Calculated properties

Formula, Space group, Method, Result
orthorhombic Nb7Ru6B8, Immm, DFT (r2SCAN), density 8.96 g/cm3; energy above the convex hull of competing phases 170 meV/atom; energy of cohesion 6.80 eV atom⁻¹; electronic DOS g(EF) 0.52 per eV per atom
triclinic MgTi7V7O24(SO4), P1, r2SCAN+U, density 3.70 g/cm3; energy above the convex hull of competing phases 111 meV/atom
triclinic Ag7MnTiV7O8F32, P1, DFT (r2SCAN), density 4.47 g/cm3; energy above the convex hull of competing phases 20 meV/atom; energy of cohesion 4.55 eV atom⁻¹
orthorhombic Ba15Cu8PdW8O48, Pmm2, r2SCAN+U, density 7.48 g/cm3; energy above the convex hull of competing phases 38 meV/atom